Computed values

At the MACE-MPA-0 (machine-learned potential) level, the (100) surface of KZnBi (P4/nmm) (11.8 Å film) shows a surface energy of 0.3 J/m². At the r2SCAN meta-GGA level, the (11-20) surface of hexagonal vanadium diboride (4.5 Å film) (remark: doubtful: it includes the strain energy of another functional's geometry) shows a surface energy of 3.4 J/m².